With r2SCAN+rVV10, we obtain for the reaction Sn(NMe2)4 → Sn(NMe2)3* + NMe2* (dissociative adsorption) on uncovered monoclinic HfO$_{2}$($\bar{1}$11) (1.31 nm² cell) (remark: this method missed its lab check on barriers; a higher saddle may lie on the way; a lower path may exist; crowded by its periodic images; the saddle covers only a later part of the step; the saddle covers only part of the step) a reverse barrier of 0.07 eV.